Computed values

| crystal | symmetry | system | functional | remark | result |
|---|---|---|---|---|---|
| reaction NH2* → NH* + H* on Rh(111) precovered with 7.9 NH per nm² | - | lateral cell area: 1.01 nm² | rev-vdW-DF2 | not checked against measurements; the layer rearranges into a higher form than its reference, and a lower one may exist | energy change of the surface reaction, each species adsorbed on its own 0.58 eV |
| monoclinic HfO2 | P21/c | Al on Hf's site next to interstitial H, net spin 1 μB at charge -1 and 0 μB at charge -2, in a metastable form at charge -1 | HISS | one charge is never the lowest (negative U); it has rearranged away from the named sites; one vibration describes it poorly; such barriers missed their lab check, and real ones can be far lower | classical activation energy for electron capture at charge -1, from the CC diagram 0.24 eV; Marcus barrier for electron capture in charge state -1 0.20 eV |
| H atom loss from gaseous P(O)H to form PO | - | - | r2SCAN-D4//ωB97X-D3(BJ) | not checked against measurements | bond dissociation energy at 0 K 2.69 eV |
| Ta(NH2)Cp adsorbed on N-terminated ε-TaN(10-11) | - | - | RPBE//rev-vdW-DF2 | the same calculation in rev-vdW-DF2 missed its lab check | energy of formation from Ta(s), CH4(g), NH3(g) and H2(g) 4.52 eV |
| bare Cu(111) slab | - | reaction C2F3O2* → C2F3O* + O* at a full inhibitor layer of CF3COOH (bound by CF3COOH → C2O2F3* + ½ H2; 6.1 per nm²), slab cell with a surface area of 1.48 nm² | transition-state theory on r2SCAN+rVV10 | this method missed its lab check on layers' densities and losses; faster ways of decomposing weren't searched; other bonds change too; the product can fall back, so it assumes a further step that takes 1 s; the products may lie far above their lowest places | log₁₀ of the net reaction rate per surface site (s⁻¹) at 150 °C, side reactions ignored -22.4; log₁₀ of the net reaction rate per surface site (s⁻¹) at 250 °C, side reactions ignored -18.2; log₁₀ of the net reaction rate per surface site (s⁻¹) at 350 °C, side reactions ignored -15.2; log₁₀ of the net reaction rate per surface site (s⁻¹) at 450 °C, side reactions ignored -13.1 |
| silanol-terminated SiO2 (α-cristobalite, (101) face) with 4.9 single ≡Si–OH sites per nm² | - | surface Si atom (bonded to 3 O, and to C of the adsorbate; 1.7 Å below the adsorbate-free surface's top heavy atom) beside reacted GaMe (split into GaHO (with OH from the slab, with no bond to the surface) and CH3 (on Si)), coverage 0.61 × 10¹⁴ cm⁻² | HSE06 ΔSCF on r2SCAN+rVV10 geometries | its lab check passed, but had no case like this; other products may be lower | Si 2p3/2 binding energy (referenced to the vacuum level of the adsorbate-free surface, calibrated to one measured line) 107.93 eV; Si 2p3/2 relative binding energy (substrate line set to zero) -0.76 eV |
| the gas-phase reaction Ru(CO)4(PEt3) → Ru(CO)3(PEt3) + CO | - | - | ωB97M-V//PBE0-D3(BJ) | this method missed its lab check | reaction enthalpy for bond cleavage at 298 K 140.2 kJ/mol; ΔGr at 298 K and 1 bar 91 kJ/mol; ΔGr at 500 K and 1 bar 58 kJ/mol; ΔGr at 700 K and 1 bar 26 kJ/mol |
| amorphous indium gallium zinc oxide with an atomic ratio of In:Ga:Zn = 3:1:2 | - | O atom (bonded to 2 In and 2 Zn; 2.75 Å from the defect) at an O vacancy holding two H (charge +2; as one H on metal and a hydroxyl; the missing O was bonded to 4 In; nearest metals In at 2.0 Å, In at 2.2 Å, In at 2.3 Å, In at 2.5 Å and Ga at 3.5 Å) | HSE06 on r2SCAN geometries | such values missed their lab check; a learned potential made the glass; includes a lasting rearrangement of the glass | NQCC C_Q for ¹⁷O -1.98 MHz |